## Rh2BaGe4S6 [Pbca]
r2SCAN results
formation energy: -0.88 eV per atom

## Sn4Zr3U2 [P6_3/mcm]
r2SCAN results
formation energy: -0.45 eV per atom

## WBeN2 [R3m]
B3LYP results
formation energy: -0.82 eV per atom

## TaPbF7 [P2_1/m]
HSE06 results
formation energy: -3.10 eV per atom

## SnCs2F4 [Cmcm]
r2SCAN results
formation energy: -2.72 eV per atom

## TlSc2C [R3m]
PBEsol results
formation energy: -0.55 eV per atom

## TaZr2CaP4 [R-3m]
PBE results
formation energy: -1.13 eV per atom

## BiBr3 [Cmcm]
HSE06+D3 results
formation energy: -0.75 eV per atom
experiment: BiBr3 (P21/c): formation enthalpy = -63 kcal/mol (298 K)